## GeSSe (Cc)
LAK results
conduction-band effective mass: 0.80 m_0

## Al3PAs2 (Imm2)
DFT (LDA) results
remark: doubtful
conduction-band effective mass: 0.31 m_0

## Al2As4GaIn3P2 (P1)
DFT-PBEsol results
conduction-band effective mass: 0.06 m_0

## Br5ClInRbSn (P1)
HISS results
remark: doubtful: the cells may differ in a second way, such as a distortion that only some of them made, so their differences needn't come from the stated change
conduction-band effective mass: 0.80 m_0

## ordered AgGa0.5Al0.5O2 (Pnnm)
DFT (r2SCAN) results
conduction-band effective mass: 0.42 m_0

## CdNa2O4Sn (I-4)
r²SCAN+D3(BJ)-ATM results
conduction-band effective mass: 0.35 m_0

## Hg4Mg3S5Se2 (R3m)
HSEsol results
conduction-band effective mass: 0.12 m_0

## Fr6S2IBr (P-6m2)
r²SCAN+D4 results
conduction-band effective mass: 0.32 m_0

## B2GaN2P (I-4m2)
DFT (LDA) results
conduction-band effective mass: 0.41 m_0

## Be2O4Pd (Cmmm)
r²SCAN+D3(BJ) results
conduction-band effective mass: 0.65 m_0

## Ba2PbS3 (P-3m1)
WC results
conduction-band effective mass: 0.34 m_0

## C3N6Sc2 (C2/m)
DFT (r2SCAN) results
conduction-band effective mass: 0.85 m_0

## CaMgTe2 (R-3m)
LMBJ results
conduction-band effective mass: 0.41 m_0

## Cs2H6IrRb (Fm-3m)
BEEF-vdW results
conduction-band effective mass: 0.71 m_0

## PbPtZr (F-43m)
DFT (LDA) results
conduction-band effective mass: 0.78 m_0

## SrInClBr2 (P21/m)
DFT (r2SCAN) results
conduction-band effective mass: 0.98 m_0